Fe-Rh-Pt compound FeRh6Pt (P4/mmm), gold substitutional on iron, 1 out of 4
functional: PBEsol+DMFT
max. long-lived d moment (PM state): 2.491 Bohr magnetons
maximum short-time (τ = 0) d-shell moment: 2.793 Bohr magnetons

Fe-Ni-Cu compound Fe3Ni2Cu (C2)
functional: PBEsol+DMFT
max. long-lived d moment (PM state): 2.158 Bohr magnetons
maximum short-time (τ = 0) d-shell moment: 2.525 Bohr magnetons

CuFeSb (R-3m), Co substituting for Fe, 1 in 8
functional: PBEsol+DMFT
max. long-lived d moment (PM state): 1.077 Bohr magnetons
maximum short-time (τ = 0) d-shell moment: 2.004 Bohr magnetons

Fe-Al compound Fe2Al (P-3m1)
functional: PBEsol+DMFT
max. long-lived d moment (PM state): 1.570 Bohr magnetons
maximum short-time (τ = 0) d-shell moment: 2.192 Bohr magnetons